First-principles data

formula & symmetry & system & functional & remark & result \\
\hline
ceria & Fm$\bar{3}$m, #225 & cubic fluorite phase, [100] tensile loading, zero lateral and shear stresses & r2SCAN meta-GGA & this method missed its lab check; run without spin, though a magnetic state lies lower at the highest stress; in r2SCAN an instability sets in before the peak & ideal strength in tension (first peak of the true stress vs. strain curve) 77.2 GPa; σ$_{ideal}$/E 0.246 \\
indium arsenide & F$\bar{4}$3m, #216 & relaxed [111] tensile loading at a fixed hydrostatic pressure of 8 GPa, with the pressurized crystal as the stress and strain reference & DFT (PBEsol) & not checked against measurements & ideal strength in tension (first peak of the true stress vs. strain curve) 16.8 GPa; engineering strain corresponding to the ideal tensile strength 21.6 % \\
tin disulfide & P$\bar{3}$m1, #164 & 1T, uniaxial stress, tensile along [10$\bar{1}$0], other stress components fully relaxed & r2SCAN+rVV10 & this method missed its lab check; in r2SCAN+rVV10 an instability sets in before the peak & ideal strength in tension (first peak of the true stress vs. strain curve) 10.7 GPa; σ$_{ideal}$/E 0.087 \\
Mo & Im-3m & ordered alloy with Cr on 1 of 16 Mo sites, neutral Mo15Cr cell of symmetry Pm-3m, in tension along [100], other stresses relaxed & RPBE & not checked against measurements; earlier instabilities weren't tested & ideal strength in tension (first peak of the true stress vs. strain curve) 26.3 GPa; engineering strain corresponding to the ideal tensile strength 12.5 %; relative change in ideal tensile strength (ITS) compared with the undoped material -4.1 % \\
interstitial O at the (11-21)[1-100] symmetric tilt grain boundary in hcp Ti & - & 0 K tensile test normal to the grain boundary with no lateral cell relaxation, one O atom for every 0.25 nm² of boundary, 36-site bicrystal model measuring 5.1 Å in its narrowest direction with a boundary every 13 Å & DFT (PBEsol) & not checked against measurements; a lower structure of the boundary may exist; the cell's two boundaries interact; the boundary hardly binds this guest, so it's unlikely to reach this coverage; a rearranged structure's, as its atoms slid first; usually a few % past an instability & ideal tensile strength (ITS, max. normal stress) 18.3 GPa \\
vanadium carbide & Fm$\bar{3}$m, #225 & under uniaxial tension along [111], all other stress components relaxed & DFT (PBEsol) & the same calculation in r2SCAN missed its lab check; in r2SCAN an instability sets in before the peak & ideal strength in tension (first peak of the true stress vs. strain curve) 82.0 GPa \\
gallium arsenide & F$\bar{4}$3m, #216 & ordered alloy formed by replacing 1 out of every 4 As atoms with Sb, neutral Ga$_4$As$_3$Sb supercell, space group P$\bar{4}$3m, uniaxial tension along [111], all other stress components relaxed & HSE06 on r2SCAN geometries & not checked against measurements; a rough estimate, from a coarse k-mesh; earlier instabilities weren't tested & ideal strength in tension, estimated at the strain where the r2SCAN stress peaks 11.7 GPa \\
germanium telluride & R3m, #160 & polar rhombohedral phase, tension in the [2$\bar{1}$$\bar{1}$3] direction, other stresses zero & DFT (PBEsol) & the same calculation in r2SCAN missed its lab check; the functionals may not fail in the same way & ideal strength in tension (first peak of the true stress vs. strain curve) 3.22 GPa \\
cadmium sulfide & F$\bar{4}$3m, #216 & under uniaxial tension along [111], all other stress components relaxed & HSE06 on r2SCAN geometries & the same calculation in r2SCAN missed its lab check & ideal strength in tension, estimated at the strain where the r2SCAN stress peaks 9.98 GPa \\
BN & P63mc & wurtzite structure, in tension along [10-10], other stresses relaxed & RPBE & the same calculation in r2SCAN missed its lab check & ideal strength in tension (first peak of the true stress vs. strain curve) 61.8 GPa \\
ZrN & Fm-3m & in tension along [221], other stresses relaxed & r2SCAN meta-GGA & this method missed its lab check & ideal strength in tension (first peak of the true stress vs. strain curve) 49.5 GPa; σ$_{ideal}$/E 0.146 \\
boron arsenide & F$\bar{4}$3m, #216 & uniaxial tension along [111] superimposed on a constant hydrostatic tensile stress of 2 GPa, other stress components relaxed, stress and strain relative to the hydrostatic state & DFT (PBEsol) & not checked against measurements & ideal strength in tension (first peak of the true stress vs. strain curve) 27.0 GPa; engineering strain corresponding to the ideal tensile strength 15 % \\
aluminum nitride & P6$_3$mc, #186 & ordered alloy formed by replacing 1 out of every 8 N atoms with Te, hexagonal wurtzite, P3m1-symmetric Al$_8$N$_7$Te cell with no net charge, stretched along [0001], free of lateral and shear stress & r2SCAN meta-GGA & not checked against measurements; the structure may change to another form before the highest stress; earlier instabilities weren't tested; the guest probably rearranges at a first, lower peak & ideal tensile strength (a later, higher peak of the true stress) 24.7 GPa \\
copper(I) iodide & F$\bar{4}$3m, #216 & under uniaxial tension along [110], all other stress components relaxed & RPBE & the same calculation in r2SCAN missed its lab check; in r2SCAN an instability sets in before the peak & ideal strength in tension (first peak of the true stress vs. strain curve) 3.36 GPa \\
titanium aluminum carbide (Ti$_2$AlC) & P6$_3$/mmc, #194 & MAX phase, [0001] uniaxial tension, transverse stresses relaxed & r2SCAN meta-GGA & this method missed its lab check & ideal strength in tension (first peak of the true stress vs. strain curve) 27.6 GPa; σ$_{ideal}$/E 0.101 \\
indium phosphide & P6$_3$mc, #186 & wurtzite phase, under uniaxial tensile stress in the [10$\bar{1}$0] direction & RPBE & the same calculation in r2SCAN missed its lab check & ideal strength in tension (first peak of the true stress vs. strain curve) 9.20 GPa \\